Calculated properties

- Mg8MoCd7AlSn15As32 (P-4): r²SCAN+rVV10 (remark: the magnetic order is undecided) magnetic moment 0.02 μB/atom
- AgPaO3 (Pnma): DFT (r2SCAN) magnetic moment 0.00 μB/atom